First-principles data

| formula | symmetry | system | functional | remark | magnetization M [μB/atom] |
|---|---|---|---|---|---|
| VSnSSe3 | Cm | - | optB86b-vdW | - | 0.2 |
| cubic Laves phase Co₂Yb | - | +3% equibiaxial strain in (001) | SOGGA | 4f moments left out | 0.8 |
| B2 MnZn | - | - | r²SCAN | - | 1.9 |
| CaFeO2 | C2/m | - | MS-B86bl | - | 0.8 |
| Cl₄F₂TiZr | I4/mmm | - | DFT-LDA | - | 0.2 |
| NiSnF6 | R-3 | at 10 GPa | HSE | - | 0.2 |
| CoFe₂MnSi₄Sr₂ | C222 | - | optPBE-vdW | - | 0.2 |
| iron tetrafluoride (FeF₄) | Cmmm | +1.5% strain along [100], no Poisson relaxation | DFT-LDA | not the ground state | 0.0 |
| YCo2Ni2Sn | Cmmm | - | GGA-PBEsol | - | 0.3 |
| CsCuF₆Fr₂ | Fm3̄m | - | r²SCAN | - | 0.2 |
| CrMoAu10 | C2/m | - | rev-vdW-DF2 | - | 0.4 |
| CrRh4 | I4/m | - | AM05 | - | 0.2 |